Calculated properties

[DFT-r2SCAN] monoclinic RuO₂ (ruthenium oxide) (P2₁/c, no. 14): n(Ru 4d) per atom summed over filled states = 6.0, Ru 4d-band center vs. EF (occupied states) = -3.77 eV, n(O 2p) per atom summed over filled states = 4.8, O 2p-band center vs. EF (occupied states) = -5.02 eV